First-principles data

GAM run on CuHg2GaSe2S2 (space group Cm), 2 + 2 superlattice finished: formation energy = -0.2 eV per atom
GGA-PBEsol run on Ba₂H₂O₂BrCl (space group P3m1), (1+1) SL finished: formation energy = -2.2 eV per atom
r²SCAN run on Ga₂In₂AsPSb₂ (space group P2), (2+2) SL finished: formation energy = -0.3 eV per atom
PET-OMat-S (machine-learned potential) run on Fe₂Ta₃ (space group I4/mmm) finished: formation energy = 0.0 eV per atom
SG4 run on Ca2LaScCu2Se6 (space group P-1), 2 + 2 superlattice (remark: doubtful: it includes the strain energy of another functional's geometry) finished: formation energy = -1.4 eV per atom
r²SCAN run on rock-salt ZnTe (space group Fm-3m) finished: formation energy = -0.2 eV per atom; vs lab value: ZnTe (cubic, F-43m): formation enthalpy = -120 kJ/mol
GGA-PBEsol run on Ti2Co2SiGe (space group P21/m), 2 + 2 superlattice finished: formation energy = -0.8 eV per atom
SevenNet-0 (machine-learned potential) run on CuCo₂ (space group I4/mmm) (remark: doubtful: it relaxed to a cell whose proportions differ from the given one's by over 8%) finished: formation energy = 0.1 eV per atom
PET-OMat-S+D3(BJ) (machine-learned potential) run on GaAlBeTe₄ (space group P1), (2+2) SL finished: formation energy = -0.3 eV per atom
HSE run on CuGeAsTe (space group R3m) (remark: doubtful: it includes the strain energy of another functional's geometry) finished: formation energy = -0.1 eV per atom
DFT-LDA run on ZrSc₂O (space group P6₃/mmc) (remark: doubtful: it includes the strain energy of another functional's geometry) finished: formation energy = -1.7 eV per atom
RPA@r2SCAN run on WMoTa₂N₂ (space group P4mm), (1+1) SL finished: formation energy = -0.8 eV per atom